First-principles data

Q: What does PBE0-D3(BJ)//ωB97X-D3(BJ) give for a reaction intermediate of Ru(CH2CHCHCH2)(CO)2 + CH4 → RuH(CH2CHCHCH2)(CH3)(CO)2 (oxidative addition, gas phase) (on the singlet surface, new bonds made with the old ones still present) (remark: not checked against measurements)?
A: The 298 K enthalpy referenced to the isolated reactants is -23.7 kJ mol⁻¹.

Task: estimate the r2SCAN-D4//ωB97X-D3(BJ) result for the product complex of the gas-phase protolysis Ru(MeCp)2 + CH3OH → Ru(CH3O)(MeCp) + MeCpH (singlet; MeCpH: 1-methylcyclopentadiene) (remark: not checked against measurements).
Answer: 298 K enthalpy referenced to the isolated reactants 103.6 kJ mol⁻¹

Q: What does ωB97M-V//ωB97X-D3(BJ) give for the prereaction complex for the ligand exchange SiBr2(CH3)2(g) + Al(CH3)3(g) → SiBr(CH3)3(g) + Al(CH3)2Br(g) (multiplicity = 1) (remark: not checked against measurements)?
A: The 298 K enthalpy referenced to the isolated reactants is -31.3 kJ mol⁻¹.

Q: What does ωB97M-V//ωB97X-D3(BJ) give for the product adduct in the gas-phase ligand-exchange reaction of Al(C2H5)2(CH3) with Zn(C2H5)2 to give Al(C2H5)3 and Zn(C2H5)(CH3) (multiplicity = 1) (remark: not checked against measurements)?
A: The 298 K enthalpy referenced to the isolated reactants is -50.2 kJ mol⁻¹.

Task: estimate the ωB97M-V//ωB97X-D3(BJ) result for the intermediate complex on the reactant side of the transition state for the gas-phase insertion SiH(CH3)3 + SiHCl → CH3SiH(CH3)SiHClCH3 (multiplicity = 1) (remark: not checked against measurements).
Answer: 298 K enthalpy referenced to the isolated reactants -39.7 kJ mol⁻¹

Task: estimate the PBE0-D3(BJ)//ωB97X-D3(BJ) result for the product complex of the gas-phase ligand exchange Mo(N(CH3)2)4 + AlH3 → MoH(N(CH3)2)3 + AlH2(N(CH3)2) (multiplicity = 1) (remark: not checked against measurements).
Answer: 298 K enthalpy referenced to the isolated reactants -136.0 kJ mol⁻¹

Task: estimate the PBE0-D3(BJ)//ωB97X-D3(BJ) result for the prereaction complex for the ligand exchange NiHCl(g) + SiH4(g) → NiH2(g) + SiH3Cl(g) (2S+1 = 3) (remark: not checked against measurements).
Answer: 298 K enthalpy referenced to the isolated reactants -36.2 kJ mol⁻¹

Q: What does PW6B95-D3(BJ)//ωB97X-D3(BJ) give for an intermediate of the gas-phase oxidative addition Ru(dmbd)(CO)2 + PH3 → RuH(dmbd)(PH2)(CO)2 (singlet, with both the old and the new bonds; dmbd: 2,3-dimethylbutadiene) (remark: not checked against measurements)?
A: The 298 K enthalpy referenced to the isolated reactants is -66.0 kJ mol⁻¹.

Task: estimate the PW6B95-D3(BJ)//ωB97X-D3(BJ) result for the product complex of the gas-phase protolysis Hf(N(CH3)2)4 + (CH3)2NNH2 → Hf(CH3N(CH3)NH)(N(CH3)2)3 + HN(CH3)2 (singlet) (remark: not checked against measurements).
Answer: 298 K enthalpy referenced to the isolated reactants -86.7 kJ mol⁻¹

Task: estimate the r2SCAN-D4//ωB97X-D3(BJ) result for an intermediate of the gas-phase reaction CoCp(CO)2 + SiF(OSiH3)3 → CoF(CO)2 + Si(OSiH3)3(cyclo[CHCHCHCHCH]) (singlet, with both the old and the new bonds; second reactant: a molecular model of a fluoride; surface modeled: silica) (remark: not checked against measurements).
Answer: 298 K enthalpy referenced to the isolated reactants 188.6 kJ mol⁻¹

Q: What does PBE0-D3(BJ)//ωB97X-D3(BJ) give for an intermediate of the gas-phase ligand exchange MoOCl3 + Al(N(CH3)2)3 → MoO(N(CH3)2)Cl2 + Al(N(CH3)2)2Cl (doublet, with both the old and the new bonds) (remark: not checked against measurements)?
A: The 298 K enthalpy referenced to the isolated reactants is -196.4 kJ mol⁻¹.

Task: estimate the r2SCAN-D4//ωB97X-D3(BJ) result for the reactant complex of the gas-phase abstraction MoH2(EtCp)2 + OH → MoH(EtCp)2 + H2O (spin multiplicity 2) (remark: not checked against measurements).
Answer: 298 K enthalpy referenced to the isolated reactants -156.8 kJ mol⁻¹

Task: estimate the r2SCAN-D4//ωB97X-D3(BJ) result for the pre-reactive complex for the protonolysis reaction TiBr4 + CH3CH2OH → Ti(CH3CH2O)Br3 + HBr in the gas phase (multiplicity = 1) (remark: not checked against measurements).
Answer: 298 K enthalpy referenced to the isolated reactants -46.4 kJ mol⁻¹

Q: What does PW6B95-D3(BJ)//ωB97X-D3(BJ) give for the reactant complex of the gas-phase ligand exchange Rh(acac)(cod) + AlH(CH3)2 → RhH(cod) + Al(acac)(CH3)2 (singlet; acac: acetylacetonate, cod: 1,5-cyclooctadiene) (remark: not checked against measurements)?
A: The 298 K enthalpy referenced to the isolated reactants is -83.2 kJ mol⁻¹.

Q: What does r2SCAN-D4//ωB97X-D3(BJ) give for the reactant complex of the gas-phase ligand exchange Sc(CH3)Br2 + Al(CH3)3 → Sc(CH3)2Br + Al(CH3)2Br (singlet) (remark: not checked against measurements)?
A: The 298 K enthalpy referenced to the isolated reactants is -174.5 kJ mol⁻¹.

Task: estimate the PBE0-D3(BJ)//ωB97X-D3(BJ) result for the product complex of the gas-phase ligand exchange IrF6 + In(CH3)3 → Ir(CH3)F5 + In(CH3)2F (quartet) (remark: not checked against measurements; strong spin-orbit coupling is left out).
Answer: 298 K enthalpy referenced to the isolated reactants -304.8 kJ mol⁻¹

Task: estimate the r2SCAN-D4//ωB97X-D3(BJ) result for the pre-reactive complex for the protonolysis reaction AlH(CH3O)(CH3) + CH3OH → AlH(CH3O)2 + CH4 in the gas phase (multiplicity = 1) (remark: not checked against measurements).
Answer: 298 K enthalpy referenced to the isolated reactants -87.0 kJ mol⁻¹

Q: What does ωB97M-V//ωB97X-D3(BJ) give for the reactant complex of the gas-phase abstraction MoH2(EtCp)2 + OH → MoH2(cyclo[C(CH2CH2)CHCHCHCH])(EtCp) + H2O (spin multiplicity 2) (remark: not checked against measurements)?
A: The 298 K enthalpy referenced to the isolated reactants is -137.2 kJ mol⁻¹.

Task: estimate the PW6B95-D3(BJ)//ωB97X-D3(BJ) result for the product complex for the gas-phase abstraction reaction TiCl4 + GeH3 → TiCl3 + GeH3Cl (spin multiplicity 2) (remark: not checked against measurements).
Answer: 298 K enthalpy referenced to the isolated reactants -102.5 kJ mol⁻¹

Q: What does r2SCAN-D4//ωB97X-D3(BJ) (ωB97X-V for some structures) give for an intermediate of the gas-phase ligand exchange Co(CH2CHCH2)(CO)3 + AlH(CH3)2 → CoH(CO)3 + Al(CH2CHCH2)(CH3)2 (singlet, with both the old and the new bonds, off the path) (remark: not checked against measurements)?
A: The 298 K enthalpy referenced to the isolated reactants is -55.3 kJ mol⁻¹.

Task: estimate the r2SCAN-D4//ωB97X-D3(BJ) result for the product complex of the gas-phase ligand exchange Cu(acac)2 + Si2H6 → CuH(acac) + CH3C(O)CHC(CH3)OSiH2SiH3 (doublet; acac: acetylacetonate) (remark: not checked against measurements).
Answer: 298 K enthalpy referenced to the isolated reactants 65.6 kJ mol⁻¹

Task: estimate the PW6B95-D3(BJ)//ωB97X-D3(BJ) result for the reactant complex of the gas-phase ligand exchange AlH2F + BH3 → AlH3 + BH2F (singlet) (remark: not checked against measurements).
Answer: 298 K enthalpy referenced to the isolated reactants -169.0 kJ mol⁻¹

Q: What does r2SCAN-D4//ωB97X-D3(BJ) give for the product adduct in the gas-phase ligand-exchange reaction of ReCl5 with Al(CH3)3 to give Re(CH3)Cl4 and Al(CH3)2Cl (2S+1 = 3) (remark: not checked against measurements; strong spin-orbit coupling is left out)?
A: The 298 K enthalpy referenced to the isolated reactants is -183.3 kJ mol⁻¹.

Task: estimate the PBE0-D3(BJ)//ωB97X-D3(BJ) result for the reactant complex of the gas-phase reaction MoH2Cp2 + HOSiH2OSiH2OH → MoH(OSiH2OSiH2OH)Cp2 + H2 (singlet; path: direct proton transfer from the second OH; second reactant: a molecular model of a pair of neighbouring silanols; surface modeled: silica) (remark: not checked against measurements).
Answer: 298 K enthalpy referenced to the isolated reactants -61.8 kJ mol⁻¹